| Compound | Symmetry | Theory | Result |
|---|---|---|---|
| Br10Cd3Rb4 | I4/mmm | r2SCAN+rVV10 | electron density of states mass 0.43 m_e; effective density of conduction states at 300 K 7.1e+18 per cm³; distance to the next conduction band 0.83 eV; hole mass 2.5 m_e; hole density of states mass 4.2 m_e; effective density of valence states at 300 K 2.1e+20 per cm³ |
| Al3SiTi12 | Pmmm | DFT (r2SCAN) | field gradient Vzz (Si) -0.76 ×10²¹ V/m²; field gradient's asymmetry (Si) 0.20 |